Q: What does MS-B86bl give for rhombohedral Ag3Cu in R-3m, No. 166?
A: The computed energy band gap is 0.00 eV.